First-principles data

the Bethe-Salpeter equation (on r2SCAN's bands) gives Sr2CdWO6 in P21/c (gap: G0W0) a lowest singlet exciton binding energy from the Bethe–Salpeter equation of 1.166 eV, an energy separation from S_1 to the first bright excitonic state of 401 meV, a splitting between the lowest singlet and the first non-dark singlet of 286 meV, a total oscillator strength per unit volume of the lowest-energy bright exciton of 0.47 per nm³, an oscillator strength f of the lowest-energy bright exciton, maximized over light polarization of 1.4 per nm³ and a singlet–triplet exchange splitting of the lowest exciton of 362.3 meV. DFT-HSE06 gives BeAl₂S₄ (beryllium aluminum sulfide) in I4̄ a magnetization M of 0.00 μB/atom. DFT-r2SCAN gives Zr3Ta2C5 in R-3m a flat-surface solar absorptance of 49 %, a plasmonic quality factor −ε_1/ε_2 at 450 nm of 0.00, a R at 450 nm of 38 % and a difference in reflectivity between polarization directions at a wavelength of 450 nm of 1 points. r2SCAN+D4 predicts that BiIBrCl in Pnma has a volume per atom of 37.2 Å³ per atom.